{"formula": "4H-silicon carbide", "case": "substitutional Ti impurity at the Si site next to a substitutional Cl impurity at the C site, 4H polytype, charge 0, spin 1/2, on the quasi-cubic site of C and the quasi-cubic site of Si, about Cs symmetry, nucleus: Si with 4 C at 1.83 to 1.90 Å, 3.23 Å from the atom with the most spin, mean of 2 alike", "xc": "HSE06", "remark": "the ground state is unsure; the isotropic part lacks core polarization", "isotropic hyperfine constant a(²⁹Si) [MHz]": -10.8, "²⁹Si anisotropic hyperfine parameter b (with A∥ = a + 2b) [MHz]": -0.96}
{"formula": "Si (silicon)", "case": "vanadium interstitial next to a substitutional Au dopant, charge 0, spin 1, about C3v symmetry, nucleus: Si with 4 Si at 2.33 to 2.36 Å, 4.79 Å from the atom with the most spin, mean of 3 alike", "xc": "DD-PBE0 on HSE06 geometries", "remark": "the isotropic part lacks core polarization", "isotropic hyperfine constant a(²⁹Si) [MHz]": -15.5, "²⁹Si anisotropic hyperfine parameter b (with A∥ = a + 2b) [MHz]": -0.52}